Within DFT-r2SCAN, MgNb2Ir2 (P4/mbm) is found to have a plasma frequency of 3.51 eV, a rms Fermi velocity of 3.58 ×10⁵ m/s, a resistivity times mean free path of 15.8 ×10⁻¹⁶ Ω m², a lowest plasma frequency of 3.28 eV, a highest plasma frequency of 3.93 eV and a resistivity times mean free path along best axis of 11.9 ×10⁻¹⁶ Ω m².